Computed values

r²SCAN+rVV10 run on Cs₂(N₃)I in P4/mbm finished: formation energy from the elements = -0.78 eV/atom